Calculated properties

We ran r2SCAN+D3(BJ) on the (010) surface of Cu2CdGeSSe3 (Cm) (8.0 Å film) and found that its surface energy is 0.70 J m-2.
We ran BEEF-vdW on the (110) surface of Ni3Fe (P4/mmm) (5.2 Å film) (remark: doubtful: it includes the strain energy of another functional's geometry) and found that its surface energy is 2.22 J m-2.
When BaSrCu (P1) is calculated with DFT-HSE06 (remark: doubtful), the calculated HOMO-LUMO gap is 0.089 eV.
We ran DFT-PBEsol on a neutral P antisite on the Rh site in CaRhCoP₂ (I-4m2) (25 atoms per supercell, pure elements as reference) and found that its E_form is 2.73 eV.